{"compound": "hafnium niobium tin sulfide HfNbSn2S8", "space_group": "#156", "system": "Te on the S site (site 7 of 8), 1 of 24 replaced", "method": "r2SCAN+D3(BJ)", "remark": "doubtful: the cells may differ in a second way, such as a distortion that only some of them made, so their differences needn't come from the stated change", "density of states within about 0.4 eV of the Fermi energy [states/eV per atom]": 0.203}